Compound & Space group & Case & Method & Remark & Result \\
\hline
Si-terminated bare CoSi$_{2}$(111) surface (outermost trilayer Si-Co-Si) & - & surface Co atom (bonded to 6 Si, and to O and Mo of the adsorbate; 0.5 Å below the adsorbate-free surface's top heavy atom; one of 2 alike) beside intact adsorbed MoO2Cl2, areal coverage of 0.91 per square nanometer & PBEsol ΔSCF on r2SCAN+rVV10 geometries & its lab check passed, but had no case like this; partly dissociated, with a bond stretched by over 18%; its calibration, in a metal, may not carry over & Co 2p3/2 binding energy (referenced to the Fermi level, calibrated to one measured line) 778.53 eV \\
gas-phase reaction MoO2(NEt2)2 → MoO2(NEt2) + NEt2 & - & - & ωB97M-V//PBE0-D3(BJ) & not checked against measurements & reaction enthalpy for bond cleavage at 298 K 316.2 kJ/mol; ΔG$_{rxn}$ at 298 K and 1 bar 253 kJ/mol; ΔG$_{rxn}$ at 500 K and 1 bar 209 kJ/mol; ΔG$_{rxn}$ at 700 K and 1 bar 166 kJ/mol \\
cubic Au-Al compound AuAl$_{2}$ & Fm-3m & bound O–vacancy pair, with the vacancy on the Au site,, O adjacent to 3 Al, relative to the defect-free crystal and gas-phase O$_{2}$, pure Au as reservoir for the removed Au & r2SCAN meta-GGA & not checked against measurements & solution energy E$_{sol}$ excluding zero-point energy -0.78 eV; dissolution energy including zero-point vibrational energy -0.76 eV \\
non-crystalline In-Zn oxide of metal composition In:Zn = 2:1 & - & O atom (bonded to 3 In at 2.10 to 2.16 Å), sample 1, generated by quenching, no defect introduced & LAK on r2SCAN geometries & such values missed their lab check; a learned potential made the glass & C_Q(¹⁷O) 3.10 MHz \\